First-principles data

r²SCAN run on orthorhombic CaMgGa (Pnma) finished: volume = 24.4 Å³/atom
phonons at Γ and the response to a field (r2SCAN) run on La3InAl2H18 (P-3), temperature: 300, bands: hse06, carriers: holes, doping: 19 finished: static permittivity, as AMSET was given it = 19.3, polar phonon's effective energy = 81 meV
r²SCAN run on monoclinic ThSiP4 (P21) finished: net moment = 0.00 μB/atom
r2SCAN+rVV10 run on monoclinic KBSe2 (C2/c) finished: net moment = 0.00 μB/atom
r2SCAN+D4 run on trigonal HfNbHS4 (P3m1) finished: hole mass in the lightest direction = 0.30 mₑ, holes' distance to the next band at their edge = 0.00 eV, mean hole mass within the layers = 0.30 mₑ
r²SCAN run on tetragonal HfNb2H4 (I41/a) finished: spin polarisation of the current, negative for the minority spin = 0.0 %, lowest plasma frequency of any direction = 3.21 eV, highest plasma frequency of any direction = 3.82 eV, resistivity times mean free path = 14.9 10⁻¹⁶ Ω m², resistivity times mean free path, along the best axis = 13.4 10⁻¹⁶ Ω m², resistivity times mean free path, along the worst axis = 19.4 10⁻¹⁶ Ω m²
r²SCAN run on TiReTc (P3m1) finished: mean absorption of a small sphere in water from 700 to 1350 nm = 2.6 μm² per μm³, mean absorption of a small sphere in water from 400 to 700 nm = 8.4 μm² per μm³
r²SCAN run on rhombohedral LiBiTe2 (R-3m), temperature: 300, carriers: holes, doping: 19 finished: holes' deformation potential = 1.7 eV, electronic permittivity, as AMSET was given it = 14.4
PBEsol, at 300 K with vibrations run on monoclinic Nb5Sb2Te2 (C2/m) finished: volume at 300 K with vibrations by PBEsol = 21.18 Å³ per atom
isotropic Eliashberg theory in PBEsol run on B2 YAl finished: superconducting temperature by isotropic Eliashberg theory = 0.0 K
r2SCAN+rVV10 run on tetragonal ZnSiSb2 (I-42d) finished: density = 5.16 g/cm³, energy above competing phases = 40 meV/atom, cohesive energy = 3.02 eV/atom
isotropic Eliashberg theory in PBEsol run on ThPb (Fm-3m) finished: superconducting temperature by isotropic Eliashberg theory = 0.0 K